{"compound": "orthorhombic Ti2OF5", "space_group": "Imm2, No. 44", "system": "Nb atom occupying a Ti lattice site, 1 in 8", "method": "r²SCAN", "lattice constant a [Å]": 5.548, "lattice constant b [Å]": 7.653, "lattice constant c [Å]": 5.564, "mean distance from the doped site to its 6 nearest neighbours [Å]": 1.967, "change in volume per atom [%]": 2.570}
{"compound": "trigonal GaAl3As4", "space_group": "P3m1, No. 156", "method": "HSE06", "computed widest gap near the Fermi level [eV]": 1.981, "computed gap between filled and empty levels [eV]": 1.981, "observed": "Ga0.25Al0.75As (alloy, F-43m): band gap = 2.0 eV (300 K, indirect, Schottky barrier photoresponse)"}